With r2SCAN on r2SCAN+rVV10 geometries, we obtain for an N atom (in C4H13N2OV; bonded to 2 C and V; one of 2 alike) of the adsorbed product of the step O-V(NMe2)3* + H2O → O-V(NMe2)2(OH)* + HNMe2 (earlier: V(NMe2)4 binds at O-H and loses NMe2 as HNMe2) on α-cristobalite SiO2(101) with 4.9 single silanols per nm² (coverage 0.61 per nm²) (remark: the product may have lower forms) a Bader atomic charge q(N) in the electronic ground state of -1.19 e, a Bader charge on core-ionised N, counting the hole's positive charge of -1.15 e and a Bader electrons gained by the adsorbate upon core-hole creation (overestimates the charge transfer) of 0.16.
With r²SCAN, we obtain for B on N's site next to C on N's site in h-BN in P63/mmc (at the measured lattice, charge +1) a Bader charge of one N atom 2.6 Å from the defect center of -2.24 e, a Bader charge of one B atom 2.6 Å from the defect center of 1.82 e, a Bader charge of one N atom 3.2 Å from the defect center of -2.21 e, an average Bader charge of 2 N atoms 3.3 Å from the defect center of -2.21 e, a Bader charge of one N atom 3.4 Å from the defect center of -2.22 e and a Bader charge of one N atom 3.6 Å from the defect center of -2.19 e.
Calculations on a surface N atom (bonded to 2 H and Al, and to Al of the adsorbate; donating 2 H bonds to N; level with the adsorbate-free surface's top heavy atom; one of 2 alike) beside the adsorbed product of the step N-AlMe(OiPr)* + N2H4 → N-Al(OiPr)(NHNH2)* + CH4 (earlier: AlMe2(OiPr) monomer binds at N-H and loses Me as CH4) on AlN(10-10) with coadsorbed NH2 and H, one on each first-layer Al and N atom, respectively (surface coverage 1.08 nm⁻²) with r2SCAN on r2SCAN+rVV10 geometries (remark: the product may have lower forms) yield a Bader atomic charge q(N) in the electronic ground state of -1.69 e and a Bader charge on core-ionised N, counting the hole's positive charge of -1.49 e.
With r2SCAN on r2SCAN+rVV10 geometries, we obtain for a surface N atom (bonded to 2 Si, and to O of the adsorbate; 0.3 Å above the adsorbate-free surface's top heavy atom) beside reacted O3 (split into OH (with H from the slab, on Si), O (on Si) and O (on N)) on β-Si3N4(0001) with 6.0 Si-H and 6.0 NH per nm² (coverage 0.67 per nm²) (remark: other products may be lower; less sure, as electrons probably drifted into a level that the hole pulls down) a Bader charge on core-ionised N, counting the hole's positive charge of -0.91 e.
Calculations on an N atom (in C6H17HfN2O; bonded to 2 C and Hf, and to Zr of the surface) of the adsorbed product of the step O-Hf(NEtMe)3* + H2O → O-Hf(NEtMe)2(OH)* + HNEtMe (earlier: Hf(NEtMe)4 binds at O-H and loses NEtMe as HNEtMe) on surface-hydroxylated m-ZrO2(-111) (4.5 OH_br/nm²) (surface coverage 0.75 nm⁻²) with r2SCAN on r2SCAN+rVV10 geometries (remark: the product may have lower forms) yield a Bader atomic charge q(N) in the electronic ground state of -1.31 e, a Bader charge on core-ionised N, counting the hole's positive charge of -1.21 e and a Bader electrons gained by the adsorbate upon core-hole creation (overestimates the charge transfer) of 0.21.